First-principles data

Q: What does DFT (r2SCAN) give for Si substituting for Sc at the Σ5 (210)[001] symmetric tilt grain boundary in L12 Al3Sc (most stable site, one solute atom per 1.12 nm²)?
A: The shortest Si-Al distance from the solute is 2.57 Å, the shortest Si-Sc distance from the solute is 2.77 Å and the Voronoi volume V<sub>V</sub> of solute Si is 16.6 Å3.

Q: What does DFT (r2SCAN) give for Si on the Sc site at the coincidence interface between Al<sub>3</sub>Sc(111) and N-terminated TaN(0001) in the WC structure (most stable site, one solute atom per 0.87 nm², matched at 1:4 surface cells, rotated by 0°, TaN strained by -1.6% and -1.6%) (remark: an idealized interface, with no sites tried inside the TaN)?
A: The shortest Si-Al distance from the solute is 2.59 Å, the shortest Si-N distance from the solute is 3.52 Å, the Bader charge of the silicon solute is -1.70 e and the Voronoi volume V<sub>V</sub> of solute Si is 16.2 Å3.